Calculated properties

With DFT-r2SCAN, we obtain for In5Au4Ag [Pm, monoclinic] (remark: doubtful: the cell and its end members may not have kept one structure) an energy of mixing from AgIn and AuIn in the Pm structure of -28.91 meV/atom.

With HSE06@PBE, we obtain for a neutral oxygen vacancy defect (Vac_O) (next to 1 Ga and 3 In) in AlGaIn2O6 [P-6m2, hexagonal] (30-site supercell) a calculated widest gap near the Fermi level of 1.562 eV and a calculated gap between filled and empty levels of 1.085 eV.

Calculations on Se5S [C2, monoclinic] with MACE-MPA-0+D3(BJ) (machine-learned potential) (remark: doubtful: it relaxed to a cell whose proportions differ from the given one's by over 8%) yield a formation energy of 0.0 eV per atom.

With PET-OMAD-S (machine-learned potential), we obtain for Ga substituting for Si in α-MoSi2 [I4/mmm] (1 in 18) a substitution energy of 0.5 eV.

Calculations on a neutral oxygen interstitial (O_i) in GeSiO4 [C2221, orthorhombic] (24-site supercell) with HSE06@PBE yield a calculated widest gap near the Fermi level of 5.562 eV and a calculated gap between filled and empty levels of 5.562 eV.

With DFT (LDA), we obtain for HfSe2 [P63/mmc, hexagonal] (remark: doubtful) a density of states within about 0.2 eV of the Fermi level of 0.187 states/eV per atom.

Calculations on a (010)-oriented Zn4SSeTe2 surface [Cm, monoclinic] (film 10.4 angstroms in thickness) with HSE06@PBE yield a calculated band gap of 2.6 eV.

Measurements on CaF2 (fluorite, Fm-3m) find a surface energy of 0.45 J/m² (controlled cleavage). With DFT-PBEsol, we obtain for a (110)-oriented fluorite CaF2 surface (film 9.4 angstroms in thickness) (remark: doubtful: it includes the strain energy of another functional's geometry) a surface energy of 0.6 J/m².

With DFT-r2SCAN, we obtain for GaAlLu2O6 [R3, rhombohedral] (remark: doubtful: it includes the strain energy of another functional's geometry) an energy of mixing from LuAlO3 and LuGaO3 in the R3c structure of 8.049 meV/atom.

In experiments on Fe (Im-3m), the mean surface energy is 2 J/m² (rounded value). Calculations on a (001)-oriented α-Fe surface (film 4.2 angstroms in thickness) with DFT-r2SCAN (remark: doubtful: it includes the strain energy of another functional's geometry) yield a surface energy of 2.5 J/m².

With DFT-PBEsol, we obtain for a (010)-oriented Sn2PbBaS4 surface [C2/m, monoclinic] (film 4.2 angstroms in thickness) an electron affinity of 2.4 eV.

Calculations on a neutral Co-on-Fe antisite (site 4 of 4) in MnFe6Co [Amm2] (32-atom cell) with DFT-r2SCAN yield a density of states within about 0.4 eV of the Fermi level of 0.734 states/eV per atom, a spin polarisation near the Fermi level of -0.05 %, a net spin moment of the cell of 74.99 μB and a largest spin moment on one atom of 2.712 μB.

Calculations on bismuth replacing germanium (Bi_Ge) in Ga2MgGeN4 [Pmm2, orthorhombic] (1 in every 4, with +2% equibiaxial strain parallel to (001) in the ordered crystal's frame) with PET-OMat-S+D3(BJ) (machine-learned potential) yield a substitution energy of 3.5 eV.

With r²SCAN+rVV10, we obtain for rock-salt ScN [Fm-3m, cubic] a shear modulus (Hill average) of 170.6 GPa, a Young's modulus (Hill average) of 404.8 GPa, an elastic constant C11 of 428.3 GPa, an elastic constant C12 of 108.7 GPa, an elastic constant C44 of 178.1 GPa and a Poisson's ratio (Hill average) of 0.186.

Calculations on the (11-20) surface of hcp Y [P63/mmc] (5.4 Å film) with MEAM (force field) yield a surface energy of 1.6 J/m².

With DFT-PBE, we obtain for V2MnCoSb2 [R3m] a calculated band gap of 0.2 eV.

Calculations on AuAg9InBi [Amm2] with DFT-PBE yield a density of states within about 0.4 eV of the Fermi level of 0.289 states/eV per atom.

Calculations on Ta substituting for V (next to 4 Si and 10 V) in V3Si [P42/mmc] (under +1.5% of biaxial strain in the (001) plane, 8.33% Ta) with DFT-PBEsol (remark: doubtful: the average over energy may be far from the value at the Fermi level itself, and can even change the other way) yield a density of states within about 0.4 eV of the Fermi level of 1.126 states/eV per atom.

With DFT (LDA), we obtain for gallium replacing zinc (Ga_Zn) in ZnGePAs [R3m, rhombohedral] (on 1 of 7 sublattice sites) a substitution energy of -0.3 eV.

Calculations on Al3Ga4InSb6As2 [Pm, monoclinic] with DFT-PBEsol yield a lattice constant a of 7.426 Å, a lattice constant b of 4.290 Å and a lattice constant c of 14.21 Å.

Calculations on a neutral yttrium vacancy defect (Vac_Y) (10-fold site) in Pt2Y2SiTe [R3m, rhombohedral] (24-site supercell) with DFT-PBEsol yield a mean outward shift of the defect site's first shell of neighbours of -0.270 Å and a largest shift of a host atom of 0.982 Å.

Experiment gives ZnO (hexagonal) a band gap of 3.2 eV (300 K, direct). Calculations on rock-salt ZnO [Fm-3m, cubic] with PBEsol+D3(BJ) yield a calculated band gap of 1.1 eV.

With RPBE, we obtain for a sheet of SnGeSe2 (remark: doubtful) an ionization potential of 4.1 eV.

With PET-OMat-S (machine-learned potential), we obtain for SnSi5GeC5 [Cm, monoclinic] a bulk modulus of 156 GPa.

Calculations on MoW2S6 [Cm, monoclinic] with PBE+D3(BJ) yield a volume of 17 Å³ per atom.

Calculations on Al2GaPAs2 [Cm, monoclinic] with GFN1-xTB (tight binding) yield a shear modulus (Hill average) of 32.37 GPa, a Young's modulus (Hill average) of 83.36 GPa, a Poisson's ratio (Hill average) of 0.288 and a Vickers hardness (empirical estimate) of 4.888 GPa.

Calculations on a neutral O vacancy (site 1 of 3) in TaNb3O8 [Cmmm] (24-atom cell, from the pure elements) with DFT-r2SCAN yield a formation energy of 5.9 eV.

Calculations on a (100)-oriented Ni2Fe surface [I4/mmm, tetragonal] (film 6.3 angstroms in thickness) with DFT-PBE yield a calculated band gap of 0.0 eV.

Calculations on a neutral C vacancy (site 3 of 3) in ZrTa4C5 [R-3m] (40-atom cell) with DFT-r2SCAN yield a mean outward shift of the defect site's first shell of neighbours of 0.042 Å and a largest shift of a host atom of 0.044 Å.

With DFT-PBEsol, we obtain for Pb3S2Se [P-3m1] an elastic constant C44 of 50.36 GPa, a Poisson's ratio (Hill average) of 0.267, a longitudinal speed of sound in a polycrystal of 3.553 km/s, a transverse speed of sound in a polycrystal of 2.004 km/s and an elastic Debye temperature of 222.8 K.

Calculations on a (11-20)-oriented VCsBr3 surface [P63/mmc, hexagonal] (film 14.9 angstroms in thickness) with DFT-PBE (remark: not the ground state) yield a net magnetic moment of 0.6 μB per atom.

Calculations on neutral gold on the platinum site (Au_Pt) in In4AuPt [R-3m, rhombohedral] (24-atom cell, μ_i = μ_i(pure element)) with DFT-PBEsol yield a formation energy of 0.7 eV.